Calculated properties

B3LYP-D4/C-PCM with no outer waters run on [Cu(C2H5O7P2)(H2O)4]- (solvent: water), distorted square pyramidal, doublet, ligand bound by 1 phosphoryl O, protonated at alcohol O and phosphoryl O; ligand, in any protonation state: 1-hydroxyethane-1,1-diphosphonate finished: O-H bond length of the most positive H = 0.972 Å, zero-point energy = 515.8 kJ/mol, coordination number of Cu = 5
B3LYP-D4/C-PCM with no outer waters run on [WO2Cl2(OH)(H2O)]- (solvent: water), distorted octahedral coordination, spin singlet finished: O-H bond length of the most positive H = 0.972 Å, zero-point energy = 121.1 kJ/mol, coordination number of W = 6
B3LYP-D4/C-PCM with no outer waters run on aqueous [Ti(C7H5O2)(OH)3(H2O)2], distorted octahedral, singlet, ligand bound by 1 carboxyl O; ligand, in any protonation state: benzoate finished: O-H bond length of the most positive H = 0.971 Å, zero-point energy = 504.5 kJ/mol, coordination number of Ti = 6
B3LYP-D4/C-PCM with no outer waters run on [Cu(C2H4N4)(H2O)5]²⁺ in aqueous solution, octahedral, doublet, ligand bound by 1 ring N, protonated at ring N; ligand, in any protonation state: 3-amino-1,2,4-triazole finished: O-H bond length of the most positive H = 0.973 Å, zero-point energy = 526.7 kJ/mol, coordination number of Cu = 6
B3LYP-D4/C-PCM with no outer waters run on [Ru(C2H3O2)(OH)(H2O)4]⁺ dissolved in water, octahedral, doublet, ligand bound by 1 carboxyl O; ligand, in any protonation state: acetate (remark: a structure keeps a stray imaginary mode) finished: O-H bond length of the most positive H = 0.973 Å, zero-point energy = 437.2 kJ/mol, coordination number of Ru = 6
B3LYP-D4/C-PCM with no outer waters run on aqueous [Ru(SO4)(H2O)5]⁺, octahedral, doublet, ligand bound by 1 sulfuryl O; ligand, in any protonation state: sulfate finished: O-H bond length of the most positive H = 0.974 Å, zero-point energy = 384.9 kJ/mol, coordination number of Ru = 6
B3LYP-D4/C-PCM with no outer waters run on [Sb(NH3)(OH)3] dissolved in water, seesaw geometry, singlet state finished: O-H bond length of the most positive H = 0.971 Å, zero-point energy = 198.0 kJ/mol, coordination number of Sb = 4
B3LYP-D4/C-PCM with no outer waters run on [Ni(H3SiO4)2(H2O)4] dissolved in water, octahedral, triplet, ligand bound by 1 O and 1 OH, protonated at O ×5 and coordinated O; ligand, in any protonation state: silicate finished: O-H bond length of the most positive H = 0.971 Å, zero-point energy = 516.1 kJ/mol, coordination number of Ni = 6
B3LYP-D4/C-PCM with no outer waters run on [CdF2(H2O)4] dissolved in water, distorted octahedral coordination, spin singlet finished: O-H bond length of the most positive H = 0.971 Å, zero-point energy = 257.3 kJ/mol, coordination number of Cd = 6
B3LYP-D4/C-PCM with no outer waters run on [Ge(C4H4O6)(OH)2(H2O)] dissolved in water, trigonal bipyramidal, singlet, ligand bound by 1 alcohol O and 1 carboxyl O, protonated at alcohol O and carboxyl O; ligand, in any protonation state: L-tartrate finished: O-H bond length of the most positive H = 0.975 Å, zero-point energy = 384.3 kJ/mol, coordination number of Ge = 5
B3LYP-D4/C-PCM with no outer waters run on aqueous [Al(SO4)2(H2O)4]⁻, octahedral, singlet, ligand bound by 2 sulfuryl O; ligand, in any protonation state: sulfate finished: O-H bond length of the most positive H = 0.971 Å, zero-point energy = 366.4 kJ/mol, coordination number of Al = 6
B3LYP-D4/C-PCM with no outer waters run on [As(C2H4NO2)(OH)2] dissolved in water, seesaw, singlet, ligand bound by 1 amine N and 1 carboxyl O; ligand, in any protonation state: glycinate finished: O-H bond length of the most positive H = 0.972 Å, zero-point energy = 256.4 kJ/mol, coordination number of As = 4
B3LYP-D4/C-PCM with no outer waters run on aqueous [In(HCO3)(OH)(H2O)4]⁺, octahedral, singlet, ligand bound by 1 O, protonated at O; ligand, in any protonation state: carbonate finished: O-H bond length of the most positive H = 0.973 Å, zero-point energy = 366.3 kJ/mol, coordination number of In = 6
B3LYP-D4/C-PCM with no outer waters run on [Cr(CH3N5)(OH)(H2O)4]²⁺ in aqueous solution, octahedral, quartet, ligand bound by 1 ring N, protonated at ring N; ligand, in any protonation state: 5-aminotetrazolate finished: O-H bond length of the most positive H = 0.973 Å, zero-point energy = 472.6 kJ/mol, coordination number of Cr = 6
B3LYP-D4/C-PCM with no outer waters run on aqueous species H2CO3, singlet, protonated at O ×2; ligand, in any protonation state: carbonate finished: O-H bond length of the most positive H = 0.975 Å, zero-point energy = 100.4 kJ/mol
B3LYP-D4/C-PCM with no outer waters run on aqueous [WO(O2)2(OH)2]²⁻, distorted pentagonal bipyramidal, singlet, ligand bound by 4 O; ligand, in any protonation state: peroxide finished: O-H bond length of the most positive H = 0.969 Å, zero-point energy = 104.4 kJ/mol, coordination number of W = 7
B3LYP-D4/C-PCM with no outer waters run on aqueous species Co(OH)4²⁻, tetrahedral, quartet finished: O-H bond length of the most positive H = 0.968 Å, zero-point energy = 122.3 kJ/mol, harmonic wavenumber of the symmetric stretch of the bonds to Co = 429 cm-1, coordination number of Co = 4
B3LYP-D4/C-PCM with no outer waters run on [Ti(C6H4NO2)(OH)3(H2O)] dissolved in water, distorted octahedral, singlet, ligand bound by 1 carboxyl O and 1 ring N; ligand, in any protonation state: picolinate finished: O-H bond length of the most positive H = 0.971 Å, zero-point energy = 409.6 kJ/mol, coordination number of Ti = 6
B3LYP-D4/C-PCM with no outer waters run on [Ru(C2H4NO2)(H2O)4]²⁺ in aqueous solution, octahedral, doublet, ligand bound by 1 O on N and 1 carbonyl O, protonated at amide N; ligand, in any protonation state: acetohydroxamate finished: O-H bond length of the most positive H = 0.974 Å, zero-point energy = 448.1 kJ/mol, coordination number of Ru = 6
B3LYP-D4/C-PCM with no outer waters run on [VO(C6H5O2)(OH)2] dissolved in water, tetrahedral, singlet, ligand bound by 1 phenolic O, protonated at phenolic O; ligand, in any protonation state: catecholate finished: O-H bond length of the most positive H = 0.973 Å, zero-point energy = 336.2 kJ/mol, coordination number of V = 4
B3LYP-D4/C-PCM with no outer waters run on [Fe(NO3)(OH)(H2O)4]⁺ dissolved in water, octahedral, sextet, ligand bound by 1 O; ligand, in any protonation state: nitrate (remark: a structure keeps a stray imaginary mode) finished: O-H bond length of the most positive H = 0.972 Å, zero-point energy = 335.1 kJ/mol, coordination number of Fe = 6
B3LYP-D4/C-PCM with no outer waters run on aqueous [TaOF2(OH)3]²⁻, octahedral, singlet finished: O-H bond length of the most positive H = 0.968 Å, zero-point energy = 115.0 kJ/mol, coordination number of Ta = 6
B3LYP-D4/C-PCM with no outer waters run on aqueous species SiF4(OH)2²⁻, six-coordinate octahedral, total spin 0 finished: O-H bond length of the most positive H = 0.966 Å, zero-point energy = 98.9 kJ/mol, coordination number of Si = 6
B3LYP-D4/C-PCM with no outer waters run on [VO2(H3PO4)(H2O)3]⁺ dissolved in water, distorted octahedral, singlet, ligand bound by 1 phosphoryl O, protonated at phosphoryl O ×3; ligand, in any protonation state: phosphate finished: O-H bond length of the most positive H = 0.976 Å, zero-point energy = 347.7 kJ/mol, coordination number of V = 6